At the level of a mean-field microkinetic model on rev-vdW-DF2 (worse than guessing on published processes), thermal ALD of Ir on Ir(100) from Ir(acac)3, then N2H4 (doses: 10 Pa for 2 s then 100 Pa for 10 s, with 5 s purges, acac: acetylacetonate) (remark: this model missed its lab check; the model has no sink for the precursor's carbon, so any that stays limits growth; saturation is unsure, as dense layers rebuild the surface; no growth of Ir; that may be false, as this functional puts deposition too far uphill) shows a net Ir loading per cycle at T = 300 °C of 0.024 atoms/nm². According to RPBE//r2SCAN+rVV10, the etch step *AlBr + HBr(g) → *AlBr-Br + H (on 1 N), where Br is shared with Al (HBr splitting its H-Br bond; once the site has reacted with 1 HBr) on unpassivated AlN(10-10) surface (lateral cell size: 0.93 nm²) (remark: not checked against measurements; a barrierless path may exist; the molecule first splits at other atoms) has a barrier height referenced to an intermediate of 0.22 eV and a transition state energy ETS referenced to the free reactants of -0.21 eV. At the HSE06 ΔSCF level, a Si atom (bonded to 3 Si at 2.34 to 2.40 Å; 3.5 Å from the defect's centre; 7.6 Å into the Si from the interface) at a Si vacancy (charge -2; 7.7 Å into the Si from the interface) in a stack of 1.5% biaxially compressed SiO2/Si(001) (remark: atoms' shifts narrowly missed their lab check; one small model of the interface; the frozen core made Si's shifts 12% too large in test molecules) shows a Si 2p CLS vs. the average BE inside defect-free Si of -1.06 eV. At the LAK on r2SCAN geometries level, a Ga atom (bonded to 5 O; 3.04 Å from the defect) at an O vacancy with one H 2.1 Å away (charge -1; as H on metal; the missing O was bonded to 2 In and 1 Ga; the metals nearest to the vacant site are Ga at 1.6 Å, In at 2.0 Å, In at 2.2 Å, In at 3.7 Å and Ga at 3.7 Å) in amorphous indium gallium oxide with an atomic In:Ga ratio of 1:1 (remark: such values missed their lab check; a learned potential made the glass; it may ionize in a larger cell; metals trap two of the electrons, and in HSE06 such forms are almost never as stable as charge +1; the sign means little, as η is near 1) shows a ⁷¹Ga NMR quadrupolar coupling parameter C_Q of 9.8 MHz. According to DFT-HSE06, Si on Y's site in cubic Y2O3 [Ia-3] (charge +2, spin 1/2, on the Y site with 6 O at a mean 2.28 Å, about C1 symmetry, nucleus: Si with 4 O at 1.68 to 1.69 Å, part of the defect, 2.97 Å from the atom with the most spin) has a ∫(ρ↑ − ρ↓) dV over the atom's Voronoi cell of -0.003 electrons, an integrated p spin density inside the atomic PAW sphere of -0.001 electrons and a d-orbital spin population in the atom's PAW sphere of -0.001 electrons. At the r2SCAN with HSE06 band edges level, an Au interstitial (Au_{i}) in cubic CaF2 (remark: a lower state may be missing; the guest may have taken a host atom's site; spin-orbit coupling matters here, and is left out; less sure for a partly filled d or f shell; an unsure finite-size correction; the carriers may be the host's own; a charge may not be stable; the host's gap may be too narrow) shows a (2+/3+) charge transition level above the VBM of 1.73 eV and a (2+/3+) charge transition level below the CBM of 7.72 eV. At the r2SCAN+rVV10 level, a gain peak (mostly the symmetric C-H stretch of CH3 bonded to Al) in the infrared difference spectrum (after less before, reacting groups only, field normal to the surface, 20 cm-1 line width) of the step AlHMe2 → AlMe2* + H* on clean Mo(110) surface (slab model with a cell area of 1.1 nm²) (remark: not checked against measurements; the product may have lower forms) shows an IR intensity increase ΔI per cell, as one line of the same peak height of 6.7 km/mol. According to r2SCAN+rVV10//rev-vdW-DF2, the reaction Ti(N(CH3)2)3Cp(NH)* → Ti(HN(CH3)2)(N(CH3)2)2CpN* on N/Ti-terminated TiN(100) (remark: the same calculation in rev-vdW-DF2 missed its lab check; only an estimate, as no saddle converged; further bonds break past the saddle) has an activation barrier relative to the adsorbed reactant of 1.15 eV. According to harmonic transition-state theory on RPBE//rev-vdW-DF2, the reaction ZrCl2* + H* → ZrCl* + HCl* on Al-terminated D023-ZrAl3(110) (remark: a lower minimum lies just before the saddle) has a log10(kf/s⁻¹) at 200 °C, per site at unit coverages of -5.3, a log10(kf/s⁻¹) at 300 °C, per site at unit coverages of -1.9 and a log10(kf/s⁻¹) at 400 °C, per site at unit coverages of 0.4. At the rev-vdW-DF2 level, a single Zr adatom on bare TaC(100) (remark: the same calculation in r2SCAN+rVV10 missed its lab check on barriers) shows an Ed (hopping, easiest direction) of 0.112 eV. According to DFT-r2SCAN, Al on Si's site next to interstitial Cu in alpha-quartz SiO2 [P3221] (charge +1, C1 symmetry, local vibrational mode: the 2nd highest of 2, mostly of atoms other than the defect's Al, in a phonon gap) (remark: its lab check passed, but had no case like this; may lie within the host's longitudinal optical band) has a harmonic vibrational frequency of 904 cm-1. At the r2SCAN with a full core hole level, an O atom (neighbours Ga at 1.90 Å (which has 5 O), Zn at 1.92 Å (4 O), In at 2.12 Å (5 O)) in amorphous InGaZnO4 of low density (4.75 g/cm³) (defect-free, quenched sample 5, 1 eV broadening, energy scale calibrated to ZnO's measured peak) (remark: such values missed their lab check; a learned potential made the glass) shows an O K-edge absorption threshold (taken at a cross-section of 0.25 Mb) of 531.79 eV, an O K-edge XAS centroid (528–548 eV) of 538.53 eV, an energy of the 1st of 3 peaks in the oxygen K-edge X-ray absorption spectrum of 533.7 eV, an energy of the 2nd of 3 peaks in the O K-edge XANES of 536.9 eV and an E_peak (O K-edge absorption, peak 3 of 3) of 543.8 eV. At the DFT-HSE06 level, interstitial H near the interface of SiO2 on relaxed Si0.75Ge0.25(001) (0.2 Å into the Si0.75Ge0.25 from interface 1, 2 Si neighbours at charge +1, 1 Si at charge -1) (remark: one site in one model; a metastable level; this method missed its lab check; includes rebonding) shows a defect transition level above the valence band of Si0.75Ge0.25 for charge 0 → +1, without lattice relaxation after the transition of -0.10 eV, an E_relax after vertical transition (0 → +1) of 0.99 eV and a configuration coordinate displacement ΔQ for the +1/0 transition of 4.8 amu^½ Å. According to r2SCAN on PBEsol geometries, randomly placed Al atoms on Si sites in TiSi2 [Fddd] (6.2 per 100 lattice sites, or 9% of the Si sites) has a density of states at the Fermi level of 0.40 states/(eV atom). At the HSE06-D3(BJ)//r2SCAN+rVV10 level, the ligand transfer F* + SiBr4 → Br* + SiFBr3, which hands Br to a top Al atom (originally bonded to 2 O and 2 F) on fluorinated α-Al2O3(0001), with 10.2 F per nm² (1.37 nm² cell) (remark: r2SCAN+rVV10 missed its lab check on barriers; the starting site has a lower form) shows a barrier height measured from the adsorbed state of 0.54 eV, an apparent activation barrier relative to the separated reactants of 0.05 eV, an Ea,rev (from the adsorbed products) of 1.03 eV and an effective barrier including desorption, defined as the largest rise from any state to a later state of 0.61 eV. According to DFT (LDA), polar orthorhombic (Pca21) ZrO2 with Sr on 6.25% of the cation sites and compensating vacancies on 3.12% of the O sites ((001) film at +2% biaxial strain, one quasi-random Zr30Sr2O62 cell, uniform polarization reversal with oxygen crossing the cation planes, through Pbcm) (remark: the same calculation in r2SCAN+rVV10 missed its lab check; real films switch at far lower fields) has a forward intrinsic coercive field (maximum-slope estimate from the switching path) of 15.0 MV/cm and an Ec (intrinsic, max. path slope, backward) of 15.0 MV/cm. According to HISS, a complex of one arsenic vacancy and 2 hydrogen atoms near the interface of Al2O3 on the cation-terminated In0.5Ga0.5As(001) surface (2.0 Å into In0.5Ga0.5As from interface 1 (cation-terminated top (001) face of In0.5Ga0.5As, in contact with Al2O3)) (remark: one site in one model; includes a wider rearrangement of the stack; not checked against measurements) has a binding energy against dissociation into 2 free H atoms (positive = bound), with charge +1 conserved of 4.44 eV, a binding energy against dissociation into 2 free H atoms (positive = bound), with charge 0 conserved of 4.47 eV, a binding energy against dissociation into 2 free H atoms (positive = bound), with charge -1 conserved of 4.48 eV, an energy to remove 2 H atoms to the free-atom limit, Fermi level at the In0.5Ga0.5As midgap of 4.44 eV and an E_bind (positive = bound) referenced to 2 H atoms in vacuum, EF = EC of In0.5Ga0.5As of 4.48 eV. According to optB86b-vdW on r2SCAN geometries, Os in solid solution in ZrC [Fm-3m, cubic] (chemical-potential range limited by precipitation of the pure elements or by vacancies forming spontaneously, without other compounds as competing phases) (remark: not checked against measurements) has an activation energy for interstitial diffusion at equilibrium under Zr-rich conditions, referenced to the most stable site of 5.82 eV and an activation energy for interstitial diffusion at equilibrium under C-rich conditions, referenced to the most stable site of 7.01 eV. According to rev-vdW-DF2, the (CH3)3CNH2 adsorbate on the Ru(0001) slab with a pre-existing adlayer of 1.9 Cp rings/nm² (periodic surface cell of 1.59 square nanometres) has a nearest-neighbour N_ads–Ru_surf distance of 2.26 Å, a maximum C–C bond distance in the adsorbate of 1.54 Å and an intra-adsorbate C–N bond length of 1.50 Å. At the LAK on r2SCAN+rVV10 geometries level, 2H-WSe2 (P63/mmc) with Cl on 1.56% of the Se sites (5.0×10²⁰ cm⁻³) (bulk layered crystal, periodic array of neutral dopants, at the undoped r2SCAN+rVV10 lattice, no spin-orbit coupling) (remark: not checked against measurements) shows a doping-induced shift of the lowest sublevel of the split conduction band edge (majority spin) of -0.104 eV, a spectral weight of the lowest level arising from conduction-band-edge splitting in the majority-spin channel of 48 %, a 2nd-lowest majority-spin CBM sublevel shift (doped minus undoped) of -0.034 eV and a share of spectral weight in the second-lowest sublevel of the split CBM, majority spin of 41 %. According to DFT-r2SCAN, the Zr-Si pair (Zr_{La}–Si_{La}) in hexagonal La2O3 (charge +2, C1 but nearly Cs symmetry, local vibrational mode: the 3rd highest of 4 found about its light atoms, mainly a stretch of O-Si) (remark: its lab check passed, but had no case like this) has a harmonic vibrational frequency of 818 cm-1, a harmonic vibrational frequency with silicon-30 substituted for the defect's silicon-28 atom of 814 cm-1 and a harmonic vibrational frequency with ¹⁸O substituted for ¹⁶O at an O site 1.67 Å from the defect Si atom of 790 cm-1. According to HISS, Na replacing In (Na_{In}) in bixbyite In2O3 [Ia-3, cubic] (at the In site with 6 O neighbors (average distance 2.18 Å), spin moment 1 μB in the -1 charge state and 0 μB in the -2 charge state) (remark: one charge is never the lowest (negative U); this method missed its lab check) has a (2−/−) charge transition level above the VBM of 1.66 eV and a (2−/−) charge transition level below the CBM of 1.88 eV. According to r2SCAN-D4/SMD//B3LYP-D4 with no outer waters and a literature proton hydration energy, the reaction [Sb(H3SiO4)(OH)2] + H2O ⇌ [Sb(H2SiO4)(OH)2(H2O)]⁻ + H⁺ in aqueous solution (ligand, in any protonation state: silicate) (remark: the same calculation in ωB97M-V/SMD missed its lab check; the method's mean absolute error on like measurements is 4.0 log units) has a pKa value at 25 °C of 12.9. At the DFT-r2SCAN level, Cl substituting for Al at the coincidence interface of RuAl(110) with O-terminated α-quartz SiO2(0001) (one solute atom per 1.26 nm², matched at 10:6 surface cells, rotated by 0°, SiO2 strained by 1.1% and -1%) (remark: this method missed its lab check; an idealized interface, with no sites tried inside the SiO2; the partner has distorted; may not be fully relaxed; the host has moments that may be an artifact; the interface was relaxed in a higher electronic state; a lower, rearranged form isn't counted; the conductor would break within itself first; the fracture surfaces are metastable; the bare oxygen-rich face may have a lower form) shows a free-surface minus interface segregation energy per solute atom (Rice-Wang, negative = embrittling), with the solute on the RuAl fracture surface of -1.56 eV and a change in work of separation per unit area, solute on the RuAl fracture surface of -0.20 J m⁻².